DFT results

InTaSe4 [P-6m2] by optB88-vdW -> heat of formation -0.42 eV/atom
MgCdZn2S4 [P3m1], ordered P3m1 structure with 30% unlike-atom pairs by PBEsol -> heat of formation -0.89 eV/atom
SnIn2SiO6 [I4/m] by r²SCAN (remark: doubtful: it includes the strain energy of another functional's geometry) -> heat of formation -1.61 eV/atom
LaTiAl2O6 [I-42m] by PBEsol -> heat of formation -3.06 eV/atom
SnPb3Se2Te2 [C2/m] by LDA (remark: doubtful: it includes the strain energy of another functional's geometry) -> heat of formation -0.39 eV/atom
KRuHf2O6 [C2/m] by PBE -> heat of formation -2.33 eV/atom
WGeSi [I4mm] by SevenNet-0 (machine-learned potential) -> heat of formation -0.20 eV/atom
Ca2CoAg [P4/mmm] by PBEsol -> heat of formation 0.13 eV/atom
CuZn2AlSe4 [I-42m] by LDA -> heat of formation -0.66 eV/atom
Sr2PbNbO6 [Fm-3m] by SevenNet-l3i5 (machine-learned potential) -> heat of formation -2.24 eV/atom
ZrTa4C5 [R-3m] by PBEsol -> heat of formation -0.74 eV/atom
SnReTe4 [P3m1] by rev-vdW-DF2 -> heat of formation 0.16 eV/atom